{"compound": "cubic Si4GeC3", "space_group": "#215", "system": "uniaxial [111] strain of +2%", "method": "MACE-MPA-0 (machine-learned potential)", "cell volume per atom [Å^3/atom]": 12.9}
{"compound": "monoclinic ordered Hf0.5Zr0.5Se2", "space_group": "#11", "method": "HSE06@PBE", "calculated minimum direct band gap [eV]": 1.551}
{"compound": "hexagonal ZrN (zirconium nitride)", "space_group": "#194", "system": "uniaxially strained by +1% along [0001], zero transverse strain", "method": "PBEsol", "frequency of the lowest Γ-point optical mode (negative values denote imaginary frequencies) [cm⁻¹]": 120.8}
{"compound": "orthorhombic Ru2Nb3C2N3", "space_group": "#38", "method": "PBE", "formation energy per atom [eV/atom]": -0.29}
{"compound": "monoclinic HfMo2N3", "space_group": "#12", "system": "C2/m ordering, 33% unlike pairs", "method": "PBEsol", "formation energy per atom [eV/atom]": -0.89}
{"compound": "hexagonal Ni3Sb", "space_group": "#194", "system": "(0001) plane strained biaxially by +1.5%, remaining dimensions unchanged", "method": "PBEsol", "mean density of states in a window of roughly ±0.2 eV centred on E_F [states/eV per atom]": 0.839, "total energy per atom referenced to zero strain [meV atom⁻¹]": 7.247, "average in-plane normal stress (+ tensile, − compressive) [GPa]": 5.786}
{"compound": "monoclinic RuPdNi2Ge4", "space_group": "#6", "system": "(001)-plane biaxial strain: +0.5%", "method": "r2SCAN", "longest Ge bond length in the first coordination shell [angstrom]": 2.884, "ε_⊥ (normal to the (001) plane) [%]": -0.507}
{"compound": "In4Ga2P3As3", "space_group": "Cm", "system": "-1.5% biaxial strain in the (001) plane", "method": "PBE", "cell volume per atom [Å^3/atom]": 25.7}
{"compound": "SrBaZr2O6", "space_group": "P4/mmm", "method": "PBE", "remark": "doubtful", "cell volume per atom [Å^3/atom]": 14.8}
{"compound": "rhombohedral TlVC2", "space_group": "#160", "method": "revPBE", "remark": "doubtful: the gap is so narrow that the bands may be inverted", "conduction-band effective mass [m_0]": 0.18}
{"compound": "trigonal Ga4PAs2Sb", "space_group": "#156", "method": "PET-MAD-S 1.6 (machine-learned potential)", "C44 [GPa]": 33.55, "ν_H": 0.239, "hardness (Vickers, empirical estimate) [GPa]": 5.968, "polycrystalline P-wave velocity [km/s]": 4.750, "speed of sound (shear waves, polycrystal) [km/s]": 2.780, "Debye temperature from elastic wave velocities [K]": 319.9}
{"compound": "hexagonal Eu2Re3Ru", "space_group": "#194", "method": "PBE+U", "a [angstrom]": 5.353, "c-axis length [angstrom]": 9.326}